DFT results

Formula, Symmetry, Case, Functional, Remark, Result
Ti3W3Al2, "R32, No. 155", -, GGA-PBEsol, -, E_f -0.16 eV/atom
ScCuOS, "R-3m, No. 166", -, r2SCAN+rVV10, -, mean atomic volume 13.5 Å³/atom
A15 V3Pd, -, "Sn substitutional on vanadium, substitution level 1/24", GGA-PBEsol, -, density of states within about 0.4 eV of the Fermi energy 1.238 states/eV per atom
BaAuO2, "C2/m, No. 12", "(110) surface, film thickness 8.8 Å", GGA-PBEsol, -, vacuum work function 5.02 eV
VSnS2Se2, "Pm, No. 6", "isolated sheet, 1L", LDA, doubtful: it includes the strain energy of another functional's geometry, E_f -0.48 eV/atom
As2Se3, "C2/m, No. 12", "isolated sheet, 1L", PET-OMat-S+D3(BJ) (machine-learned potential), -, cleavage energy Ecl 0.48 J/m²
IrRhGe4, "I4_1/amd, No. 141", "(010) surface, film thickness 8.3 Å", GGA-PBEsol, -, density of states within about 0.2 eV of the Fermi energy 0.544 states/eV per atom
V9S8, P1, "neutral V vacancy (site 9 of 9), 34-atom cell, V-rich", PET-OMat-S (machine-learned potential), -, formation energy 1.66 eV